First-principles data

We ran DFT (r2SCAN) on Ga2IrO5 (space group No. 15) and found that its average volume per atom is 10.0 Å³/atom.
We ran r2SCAN+rVV10 on the (20-23) surface of TlAgCd2Te3 (space group P63/mmc) (remark: perhaps lowered by a distortion) and found that its surface energy γ is 0.30 J m-2.
When the (100) NaCo3Ru4O12 surface (space group No. 204) is calculated with DFT (r2SCAN), the surface energy γ is 1.53 J m-2.
When WMn3Al4Si4 (space group No. 123) is calculated with PBEsol+DMFT at 600 K with a fixed double counting, paramagnetic, the paramagnetic DMFT band gap is 0.0 eV, the mass enhancement m*/m from DFT+DMFT is 2.59, the Sommerfeld coefficient γ per formula unit from DMFT is 31.2 mJ/(mol K²), the maximum DMFT instantaneous local moment √⟨m_z²⟩ is 2.29 μB and the long-lived local magnetic moment (DMFT) is 1.33 μB.